Calculated properties

Formula; Case; Functional; Bader charge of Co (ground state) [e]; Bader charge of Co (with the core hole, counting its charge) [e]; Local spin moment of Co (ground state) [μB]; Local spin moment of Co (with the core hole) [μB]
bare Co(0001) slab; "surface Co atom (bonded to 9 Co, and to Cl of the adsorbate; 0.1 Å above the adsorbate-free surface's top heavy atom; one of 4 alike) beside intact adsorbed HfCl4, coverage 1.19 × 10¹⁴ cm⁻²"; r2SCAN on r2SCAN+rVV10 geometries; 0.08; -0.03; 1.84; 0.51